r²SCAN+rVV10 gives MgHg2S3 (space group Imm2, #44) a V/N of 24.5 Å³/atom. r2SCAN predicts that HgInGaSe2S2 (space group C2, #5) has a V/N of 25.9 Å³/atom. r2SCAN gives a (1 1 1)-oriented surface of Mg9Zn10SnTe20 (space group I-4, #82) a surface energy of 0.39 J/m^2. r2SCAN gives CsKSc8Zr6N16 (space group P2/m, #10) a G-modulus of 110 GPa and a Young modulus of 274 GPa. r²SCAN+D4 gives CdGe2I2Br4 (space group P-3m1, #164) a bulk modulus B of 17 GPa. r2SCAN gives Zr6In2N (space group Fm-3m, #225) a V/N of 20.3 Å³/atom. r²SCAN+U predicts that ZnNi9O4(OH)8F4 (space group P2/m, #10) has a mass per unit volume of 4.91 g/cm3 and an E_hull (compound itself excluded from the hull) of 20 meV per atom. r2SCAN gives V3W2Re2Os2Al (space group I4/mmm, #139) a total magnetic moment per atom of 0.00 Bohr magnetons per atom.